* wurtzite AlN in P63mc, Mn on Al's site, charge -1, spin 5/2, about C3v symmetry, nucleus: N with 4 Al at 1.89 to 1.90 Å, 3.09 Å from the atom with the most spin: r²SCAN on HSE06 geometries e²Qq/h (¹⁴N) -0.02 MHz, atomic spin population (Voronoi partitioning) 0.016 electrons